Calculated properties

At the r²SCAN+SOC level, the (001) surface of HfPd2Au6 [C2/m] (12.3 Å film) shows a workfunction of 4.81 eV.